Mn10FeCoNi8 intermetallic (I4/m, #87) / r²SCAN / net spin moment 2.34 μB per atom
Al2PAs (R3, #146), Si dopant on a P site (Si_P) (site 1 of 2), 1-in-8 replacement / HSE / calculated widest DOS gap near the Fermi level E_F 0.844 eV / calculated electronic gap between occupied and empty levels 0.000 eV
titanium germanide (Ti2Ge) (P-62m, #189), (10-10) facet, t_film = 17.9 Å / DFT-LDA (remark: doubtful: it includes the strain energy of another functional's geometry) / surface energy 2.55 J/m2
AlIn2AsSb2 (F222, #22) / HSE / density of states within about 0.4 eV of the Fermi energy 0.318 states/eV per atom
sodium lithium lead antimonide (Na2Li2PbSb2) (R-3m, #166), (10-11) facet, t_film = 8.4 Å / HSE / electron affinity 3.13 eV
Mg2ScPd intermetallic (Cmcm, #63) / optB88-vdW / density of states within about 0.4 eV of the Fermi energy 0.669 states/eV per atom
Hf2ZrAl (P4/mmm) / r2SCAN+SOC / density of states within about 0.4 eV of the Fermi energy 0.783 states/eV per atom
strontium hafnium zirconium nitride (SrHfZr2N4) (R3m, #160), neutral vacancy on the Hf sublattice (V_Hf), 32-atom simulation cell / HSE / density of states within about 0.4 eV of the Fermi energy 0.146 states/eV per atom
HfSSe (C2/m, #12), sheet, 2-layer-thick film / mTASK / electron band mass 0.41 m0
magnesium nitride (Mg3N2) (P6_3/mmc, #194), (10-10) facet, t_film = 6.0 Å / HSE / electron affinity 2.55 eV
V2Au intermetallic (C2/m, #12), (001) facet, t_film = 17.7 Å / r²SCAN / nearest-neighbor distance averaged over all atoms 2.552 angstrom / distance between the top and bottom atomic planes of the slab 16.43 angstrom / shortest interatomic distance 2.474 angstrom
Fe3Ni2 intermetallic (Pmna, #53), (100) facet, t_film = 6.0 Å / GGA-PBEsol / density of states within about 0.2 eV of the Fermi energy 1.136 states/eV per atom / DOS spin polarization near E_F -60.29 % / highest spin moment of any atom 2.727 μB